First-principles data

* oxygen vacancy in amorphous In–Ga–O (In:Ga = 3:1), realization no. 5 of the 180-atom cell: DD-PBE0 + transition-state theory with r2SCAN prefactors (remark: a learned potential made the glass; not checked against measurements; corrected for the glass's own relaxation) log10 of the defect's diffusivity in cm²/s (charge +2, at 100 °C) -22.0, log10 of the defect's diffusivity in cm²/s (charge +2, at 200 °C) -17.4, log10 of the defect's diffusivity in cm²/s (charge +2, at 300 °C) -14.5, log10 of the defect's diffusivity in cm²/s (charge +2, at 400 °C) -12.5
* beta-Si3N4 in No. 176, C_{N}–v_{N} pair, lowest-energy structure taken separately for each charge: hybrid DFT (HSE06) (remark: the supercell may bias an open shell's anisotropy; not checked against measurements) transition level above the valence band top at a hydrostatic volume change of -1.5% (0/-1) 3.514 eV, transition level above the valence band top at a hydrostatic volume change of +1.5% (0/-1) 3.509 eV, transition level above the valence band top at -2% biaxial strain in the (001) plane (0/-1) 3.519 eV, transition level above the valence band top at +2% biaxial strain in the (001) plane (0/-1) 3.520 eV, transition level above the valence band top at -1% strain under uniaxial stress along [100] in the most favourable orientation (0/-1) 3.404 eV, transition level above the valence band top at +1% strain under uniaxial stress along [100] in the most favourable orientation (0/-1) 3.384 eV
* InGaZnO4 in P2/m, Al on Zn's site next to a vacancy of In, with its cations ordered, in its lowest form at each charge: DFT (r2SCAN) (remark: not checked against measurements) lowest principal value of the elastic dipole (positive if it expands the crystal) (charge -2, Fermi level at the valence band top) -8.5 eV, middle principal value of the elastic dipole (positive if it expands the crystal) (charge -2, Fermi level at the valence band top) -5.0 eV, highest principal value of the elastic dipole (positive if it expands the crystal) (charge -2, Fermi level at the valence band top) -4.8 eV
* (110) face of bare tungsten, ordered monolayer of the carboxylic acid C13H10O2 (R-COOH → RCOO* + ½ H2, R = biphenyl-4-yl), 3.54 molecules/nm², 1 per cell: BEEF-vdW on rev-vdW-DF2 geometries (remark: not checked against measurements) work function of the uncoated surface 5.05 eV
* reaction NH2* → NH* + H* on Si-terminated ZrSi2(021) (axes c < a < b): harmonic transition-state theory on RPBE//rev-vdW-DF2 log10 of the forward rate constant in s⁻¹ (200 °C) -0.3, log10 of the forward rate constant in s⁻¹ (300 °C) 2.1, log10 of the forward rate constant in s⁻¹ (400 °C) 3.7, log10 of the backward rate constant in s⁻¹ (300 °C, per site at unit coverages) 1.6
* gaseous NH3, 10 Pa in N2 carrier gas at 100 Pa: unimolecular rate theory on r2SCAN-D4//PBE0-D3(BJ) (remark: the same calculation in ωB97M-V missed its lab check on main-group rates) log10 of an upper bound on the total one-step unimolecular decomposition rate in s⁻¹ (100 °C) -48.9, log10 of an upper bound on the total one-step unimolecular decomposition rate in s⁻¹ (200 °C) -36.3, log10 of an upper bound on the total one-step unimolecular decomposition rate in s⁻¹ (300 °C) -28.1, log10 of an upper bound on the total one-step unimolecular decomposition rate in s⁻¹ (400 °C) -22.3
* reaction Al(CH3CH(CH2)CH3)(Me-amd)* → Al(CH3CH(CH2)CH3)* + Me-amd* on Al-terminated RuAl(100), Me-amd: N,N'-dimethylacetamidinate: harmonic transition-state theory on optB88-vdW//rev-vdW-DF2 (remark: the same calculation in rev-vdW-DF2 missed its lab check on barriers; a lower minimum than the products' lies just after the saddle) log10 of the backward rate constant in s⁻¹ (300 °C, per site at unit coverages) 11.1
* polar dissociation of an isolated CFI3 molecule to CFI2⁺ and I⁻ by electron impact: B2GP-PLYP-D3(BJ)//ωB97X-D3(BJ) (remark: not checked against measurements) thermochemical threshold energy at 0 K 6.52 eV